Compound	Space group	Functional	Transverse speed of sound in a polycrystal [km/s]	Elastic Debye temperature [K]
orthorhombic Ba2GeMg2Si	Pmc2_1, No. 26	MACE-MPA-0 (machine-learned potential)	2.080	225.7
FeCo3Rh4As8	Cm	PET-OMat-S (machine-learned potential)	2.663	361.6
monoclinic AgGa3La2Pd3Pt	Cm, No. 8	PET-OMat-S (machine-learned potential)	1.202	149.2
monoclinic Cd3HgP8Si2Sn2	C2, No. 5	PET-MAD-S 1.6 (machine-learned potential)	2.546	296.0
cubic Cr12PdRh3 intermetallic	Fm-3, No. 202	PET-OMat-S (machine-learned potential)	2.928	422.3
orthorhombic Ta6Mo3W2Co intermetallic	Immm, No. 71	r2SCAN	2.572	338.1
monoclinic As3O16PSc2V2	Cm, No. 8	PET-OMat-S (machine-learned potential)	3.615	514.9
rhombohedral Br6CaKNaSr	R3, No. 146	PBEsol	1.459	150.7
Y3Sc3AsS5	Cm	r2SCAN	3.505	427.5
monoclinic Ag3Ba3Ca2Pd3Sr	C2, No. 5	PET-OMat-S (machine-learned potential)	1.593	169.1
tetragonal AsP3Si4Ta2V2	I4mm, No. 107	SevenNet-0 (machine-learned potential)	2.338	322.3
monoclinic Cd2S2Se3TeZn4	C2, No. 5	PET-OMat-S (machine-learned potential)	2.081	244.9